Simulation summary

1. Si dangling bond (backed by three N) with added O near the interface of SiO2 on Si3N4, 2.0 Å into the amorphous Si3N4 from interface 1: r2SCAN meta-GGA (remark: one site in one model; shallow levels aren't counted; a lower structure may be missing; the defect moves or rebonds away from this site) energetically favored charge state with the Fermi level at the top of the valence band of amorphous Si3N4 0.00 e, defect charge state with the Fermi level at the conduction band edge of amorphous Si3N4 -1 e